compound & symmetry & system & theory & non-dissociative H2O adsorption energy with the r2SCAN functional [eV] \\
\hline
Hf2Ni3Si & P63/mmc & (11-20) surface & r²SCAN & -0.90 \\
(0 0 1)-oriented ScGeSe surface & P4/nmm & - & r²SCAN & -0.54 \\
(10-10)-oriented NiAs-type scandium monotelluride surface & - & - & r²SCAN & -0.92 \\
(0001)-oriented InGe6Se8 surface & R-3 & - & r²SCAN & -0.27 \\
(0 0 1)-oriented Ni4Sn3Si surface & P21/m & - & r²SCAN & -0.45 \\
(1 1 1)-oriented Li3Cu13 surface & Amm2 & - & r²SCAN & -0.86 \\
(0 1 0)-oriented Y2NiIn2Sn4 surface & Cmmm & - & r²SCAN & -0.87 \\
Zr4BN2 & C2/m & (31-1) surface & r²SCAN & -0.86 \\